Simulation summary

Task: estimate the PET-MAD-S 1.6 (machine-learned potential) result for RbLiPdF6 (P312, No. 149) (remark: without LO-TO splitting).
Answer: maximum zone-center phonon frequency (no LO-TO splitting) 603 cm⁻¹

Task: estimate the EAM (force field) result for Pd7Ag6 (R-3m, No. 166) (remark: without LO-TO splitting).
Answer: maximum zone-center phonon frequency (no LO-TO splitting) 277 cm⁻¹

Task: estimate the PET-OMat-S (machine-learned potential) result for MnSbTe (P21/c) (remark: without LO-TO splitting).
Answer: maximum zone-center phonon frequency (no LO-TO splitting) 269 cm⁻¹

Q: What does MACE-MPA-0 (machine-learned potential) give for Zr2AgAl (I4/mmm, No. 139) (remark: without LO-TO splitting)?
A: The maximum zone-center phonon frequency (no LO-TO splitting) is 261 cm⁻¹.

Task: estimate the DFT (PBEsol) result for Cs3CoH6 (Fm-3m, No. 225) (remark: without LO-TO splitting).
Answer: maximum zone-center phonon frequency (no LO-TO splitting) 1805 cm⁻¹

Task: estimate the PET-OMAD-S+D3(BJ) (machine-learned potential) result for SrZrPdTe3 (P21/m, No. 11) (remark: without LO-TO splitting).
Answer: maximum zone-center phonon frequency (no LO-TO splitting) 234 cm⁻¹

Task: estimate the PET-OMat-S (machine-learned potential) result for Hf3VAl2C2 (P3m1, No. 156) (remark: without LO-TO splitting).
Answer: maximum zone-center phonon frequency (no LO-TO splitting) 623 cm⁻¹

Q: What does SevenNet-l3i5 (machine-learned potential) give for MgNi6In5 (C2/m, No. 12) (remark: without LO-TO splitting)?
A: The maximum zone-center phonon frequency (no LO-TO splitting) is 242 cm⁻¹.

Q: What does DFT (PBEsol) give for HfZrNb2N4 (P3m1, No. 156) (remark: without LO-TO splitting)?
A: The maximum zone-center phonon frequency (no LO-TO splitting) is 655 cm⁻¹.

Task: estimate the PET-MAD-S 1.6 (machine-learned potential) result for Hf5RuRh4 (P4/mmm) (remark: without LO-TO splitting).
Answer: maximum zone-center phonon frequency (no LO-TO splitting) 184 cm⁻¹

Q: What does DFT (PBEsol) give for Cd2HgSe2Te (Cm, No. 8) (remark: without LO-TO splitting)?
A: The maximum zone-center phonon frequency (no LO-TO splitting) is 185 cm⁻¹.

Task: estimate the SevenNet-0 (machine-learned potential) result for Pd7Cu4In (P-1) (remark: without LO-TO splitting).
Answer: maximum zone-center phonon frequency (no LO-TO splitting) 202 cm⁻¹